{"formula": "cubic CoGe", "case": "under 2 GPa pressure", "xc": "r²SCAN", "remark": "without LO-TO splitting", "top optical phonon [cm-1]": 304}